{"compound": "bcc Mo(110)/Mo(110) interface with 21.4 × 10¹⁴ O atoms/cm² between the two sides", "system": "bottom-to-top order, close-packed directions parallel", "method": "r2SCAN meta-GGA", "remark": "this method missed its lab check; an idealized interface; the parted faces rebuild; a lower structure may exist", "lowest work of separation over all cuts [J/m2]": 1.58}
{"compound": "Σ11 (110)/(-7 -7 12)[1-10] asymmetric tilt grain boundary in bcc W", "method": "DFT (PBEsol)", "remark": "not checked against measurements", "work of separation (W_sep) [J/m2]": 4.76}
{"compound": "Σ57 (871)[-111] symmetric tilt grain boundary in fcc Cu", "method": "DFT (PBEsol)", "remark": "not checked against measurements; a lower structure may exist; the work of separation may be too high; may not be converged; may depend on the cell's size", "work of separation (W_sep) [J/m2]": 3.28}
{"compound": "the (31-42) twin boundary in hcp Ru", "method": "RPBE", "remark": "not checked against measurements", "work of separation (W_sep) [J/m2]": 4.07}